r²SCAN on r²SCAN+rVV10 geometries run on β-Si3N4(0001) with 6.0 NH2 and 6.0 NH per nm², N atom (in F4H3MoN2; bonded to 2 H and N; donating an H bond to F) of the adsorbed product of the step N-MoF5* + N2H4 → N-MoF4(NHNH2)* + HF (earlier: MoF6 binds at N-H and loses F as HF), coverage 0.67 per nm² (remark: the product may have lower forms) finished: N Bader charge (ground state) = -0.74 e, net Bader charge of the core-ionized nitrogen atom, core-hole charge included = -0.93 e, Bader electrons gained by the adsorbate upon core-hole creation (overestimates the charge transfer) = 0.27
r²SCAN run on α-Ti (P63/mmc), Cu on Ti's site next to a vacancy of Ti, in the lowest form on its migration path (remark: a rival form or path lies close; the same calculation in PBEsol missed its lab check) finished: lowest eigenvalue of the elastic dipole tensor (positive for lattice expansion) = -10.4 eV, P_2, elastic dipole tensor eigenvalue with P_1 ≤ P_2 ≤ P_3 (positive for expansion) = -8.2 eV, maximum eigenvalue of the elastic dipole tensor P_ij (positive = expansive) = -6.6 eV
r²SCAN run on amorphous In-Zn oxide (In:Zn = 1:3), Zn atom (bonded to 4 O; 2.59 Å from the defect) at an O vacancy holding one H (charge -1; as H on metal; the missing O was bonded to 1 In and 3 Zn; nearest metals In at 1.4 Å, Zn at 1.8 Å, Zn at 2.1 Å, Zn at 2.7 Å and Zn at 3.3 Å) (remark: not checked against measurements; a learned potential made the glass; it may ionize in a larger cell; metals trap two of the electrons, and in HSE06 such forms are almost never as stable as charge +1; without the cell's charged background, about 0.2 eV higher per unit of positive charge; with the core hole its sign may differ) finished: Zn 1s XPS binding energy shift (initial-state approximation) referenced to the mean of all Zn sites in the defect-free film = -0.28 eV, change in the atom's initial-state Zn 1s binding energy on introducing the defect = -0.36 eV
r²SCAN run on sphalerite-type GaN with 8.33% Mg occupancy of the cation sites and 8.33% O occupancy of the anion sites, zero external stress, random alloy modelled by one Ga44Mg4N44O4 SQS (remark: not checked against measurements) finished: a-axis lattice constant = 4.510 Å
rev-vdW-DF2 run on pristine (0001) face of the α polymorph of Al2O3, ordered monolayer of the sulfonic acid C10H5F17O3S (R-SO3H → RSO3* + H*, R = 1H,1H,2H,2H-perfluorodecyl, H* on a surface anion), grafting density 2.56 molecules/nm², 1 per simulation cell (remark: this kind of calculation missed its lab check; such changes were mostly too negative) finished: coating-induced vacuum level shift without band bending = 0.24 eV
PW6B95-D3(BJ)//ωB97X-D3(BJ) run on product complex of the gas-phase protolysis NiCp2 + HCl → NiCpCl + CpH, triplet multiplicity (remark: not checked against measurements) finished: ΔH(298 K) relative to separated reactants = -18.6 kJ/mol
scalar-relativistic PBE0 run on an isolated pair of neutral Mg and W atoms, lowest electronic state found, classical scattering by the repulsive part of the potential, by centre-of-mass energy (remark: not checked against measurements) finished: momentum-transfer cross section at 100 eV = 3.85 Å², momentum-transfer cross section at 300 eV = 2.26 Å², momentum-transfer cross section at 1000 eV = 1.15 Å², momentum-transfer cross section at 3000 eV = 0.579 Å²
optB88-vdW on rev-vdW-DF2 geometries run on α-cristobalite SiO2(101) surface with 4.9 single silanol groups per nm², ordered monolayer of the silanetriol C11H27NO3Si (O-H* + R-Si(OH)3 → O-Si(OH)2R* + H2O, R = 11-aminoundecyl), grafting density 4.9 molecules/nm², 2 per simulation cell (remark: this kind of calculation missed its lab check; such changes were mostly too negative; the silanes aren't cross-linked) finished: coating-induced vacuum level shift without band bending = -0.54 eV